DD-PBE0 on HSE06 geometries predicts that an O vacancy in ZnO (charge +1, spin 1/2, about C3v symmetry, nucleus: Zn with 4 O at 1.96 to 2.00 Å, 3.17 Å from the atom with the most spin, mean of 6 alike) (remark: this charge is never the stable one) has a C_Q(⁶⁷Zn) of 4.37 MHz and a net unpaired spin inside the atomic Voronoi polyhedron of 0.002 electrons.